According to LDA, pyrite-type PdSb2 has a density of states within about 0.4 eV of the Fermi level of 0.340 states/eV per atom.
At the r²SCAN level, tetragonal InTiN2 in No. 123 (1:1 superlattice) shows a density of states within about 0.4 eV of the Fermi level of 0.429 states/eV per atom.
According to WC, bcc Ta has a density of states within about 0.4 eV of the Fermi level of 1.276 states/eV per atom.
At the GGA-PBEsol level, cubic Cu2ScY in No. 225 shows a density of states within about 0.4 eV of the Fermi level of 0.779 states/eV per atom, a shear modulus (Hill average) of 32.96 GPa, a Young's modulus (Hill average) of 87.65 GPa, a highest zone-centre vibration of the computed cell of 201.5 cm⁻¹, an energy of mixing from YCu and ScCu in the Pm-3m structure of 21.65 meV/atom and a Poisson's ratio (Hill average) of 0.330.